At the PBEsol level, the neutral point defect V(In) (site 1 of 5) in In₅GaP₂Sb₄ (Cm) (24-atom cell, from the pure elements) (remark: doubtful: it relaxed to a cell whose proportions differ from the given one's by over 8%) shows an E_form of 2.17 eV.
At the r2SCAN level, the neutral point defect V(Au) (site 2 of 3) in Ca₂Au₄Ga₃Sn intermetallic (P-4m2) (30-atom cell) shows an average outward breathing displacement of the defect's nearest neighbours of -0.184 Å and a max. displacement of host atoms of 0.202 Å.
At the r2SCAN+SOC level, Ca5Pd2Ge (Fmmm) shows a N(E) within ~0.4 eV of EF of 0.499 states/eV per atom.
At the HISS+SOC level, the (001) surface of Lu2Te3 (Fddd) (12.6 Å film) shows a VBM depth below vacuum of 5.39 eV.